DFT results

We ran rev-vdW-DF2 on ordered Cd₀.₈Hg₀.₂Se₀.₂Te₀.₈ (space group I4̄) (-1.2% uniaxial strain parallel to [110]) and found that its computed band-gap energy is 0.15 eV.
When TiSn₂S₂Se₄ (space group P3̄m1) (+3% biaxial strain in (0001), no Poisson relaxation) is calculated with TASK, the computed band-gap energy is 0.57 eV.
We ran HSE06 on ordered PbSe₁.₂₅S₀.₇₅ (space group Cm) (remark: doubtful) and found that its computed band-gap energy is 0.30 eV.
We ran HSE06 on L10 PtV (+2% strain along the [001] axis, no transverse cell relaxation) and found that its computed band-gap energy is 0.00 eV.
We ran HSE06 on In3AlP2As2 (space group R3m) and found that its computed band-gap energy is 1.26 eV.
We ran PBEsol on Ni₄MoReTi₆ (space group I4/mmm) and found that its computed band-gap energy is 0.00 eV.
We ran HSE06 on VMoTe₄ (space group P6̄m2) (-4.5% uniaxial strain parallel to [11̄00]) and found that its computed band-gap energy is 0.48 eV.
We ran PBEsol on SnCu₄Mg (space group F4̄3m) (+2% biaxial strain parallel to (001)) and found that its computed band-gap energy is 0.00 eV.
When ScSO (space group Cm) is calculated with DD-r²SCANH, the computed band-gap energy is 3.13 eV.
We ran PBEsol on HgAu₂SiSe₂Te₂ (space group Fmm2) and found that its computed band-gap energy is 0.00 eV.
When Nb3Ru2Cu (space group P4/mmm) is calculated with HSE06, the computed band-gap energy is 0.00 eV.
We ran HSE06 on Ag₄Rh (space group I4/m) (-1.2% uniaxial strain parallel to [001]) and found that its computed band-gap energy is 0.00 eV.
When SnN2 (space group Pa-3) is calculated with PBEsol, the computed band-gap energy is 1.06 eV.
When Ni₄Nb (space group I4/m) is calculated with LDA, the computed band-gap energy is 0.00 eV.
When Sn3S5Te (space group P31m) is calculated with vdW-DF-C09 (remark: doubtful: it relaxed to a cell whose proportions differ from the given one's by over 8%), the computed band-gap energy is 0.52 eV.
When Al₃Au₄ (space group I4/mmm) is calculated with HISS, the computed band-gap energy is 0.00 eV.
We ran r2SCAN on AlIn₆As₇ (space group I4̄m2) and found that its computed band-gap energy is 0.36 eV.
We ran vdW-DF3-opt2 on Rh2PtCu2Al3 (space group Cmm2) and found that its computed band-gap energy is 0.00 eV.
We ran HSE06 on TiMo₃C₄ (space group Cmmm) and found that its computed band-gap energy is 0.00 eV.
We ran B3PW91 on B₃As₂Sb (space group P3m1) (-2.25% biaxial strain parallel to (101̄0)) and found that its computed band-gap energy is 1.59 eV.
When SnTi₂N (space group P6₃/mmc) is calculated with HSE06, the computed band-gap energy is 0.00 eV.
When ordered Sc₀.₅Al₀.₅N (space group P4/mmm) (at 4 GPa) is calculated with GLLB-SC, the computed band-gap energy is 2.24 eV.
When Al₂CuSe₃I (space group Cm) (at 4 GPa) is calculated with HSE06, the computed band-gap energy is 2.44 eV.
We ran PBEsol+DMFT on NiRuBaO₆ (space group P312) and found that its computed band-gap energy is 0.00 eV.